Simulation summary

PBE run on BaNi2GeSn (I4mm), +2% uniaxial strain along [110] finished: V/N = 22.3 Å³/atom